Within DFT-HSE06, a pair made of a cadmium dopant on a gallium site and a nitrogen-site vacancy (Cd_{Ga}–V_{N}) in hexagonal GaN (charge +1, spin 1/2, about Cs symmetry, nucleus: Ga with 4 N at 1.93 to 1.99 Å, 5.16 Å from the atom with the most spin) (remark: this charge is never the stable one; rough, as it's sensitive to the k-mesh; the isotropic part lacks core polarization) is found to have an A_iso(⁶⁹Ga) of 21.8 MHz and a dipolar hyperfine coupling T(⁶⁹Ga) (A∥ = A_iso + 2T) of 1.50 MHz.